{"compound": "orthorhombic Al3 As5 Ga3 N1", "space_group": "Pmm2", "system": "-0.8% biaxial strain in the (001) plane", "method": "optB88-vdW", "remark": "doubtful", "mean electron mass [electron masses]": 0.20}
{"compound": "rhombohedral Fe2 O6 Pb1 Ti1", "space_group": "R3", "method": "DFT-PBEsol", "remark": "doubtful", "mean electron mass [electron masses]": 5.31}
{"compound": "tetragonal ordered Ge0.5Si0.5O2", "space_group": "I-4m2", "system": "on the lattice of SnSiO4", "method": "DFT-PBEsol", "mean electron mass [electron masses]": 0.26}
{"compound": "tetragonal La1 Mg1 O4 Sc1", "space_group": "I4mm", "method": "DFT-PBEsol", "mean electron mass [electron masses]": 0.63}